Calculated properties

MS2 run on hexagonal ReVS₄ (space group P6̄m2), cell parameters taken from WReS₄ finished: average DOS within approximately ±0.2 eV of the Fermi level = 0.726 states/eV per atom, spin polarization near the Fermi level = -13.04 %, highest spin magnetic moment among all atomic sites = 0.699 μ_B
WC run on RhRuAl2 (space group P4/mmm) finished: average DOS within approximately ±0.2 eV of the Fermi level = 0.411 states/eV per atom, mean Fermi velocity ⟨vF⟩ = 5.713 10⁵ m/s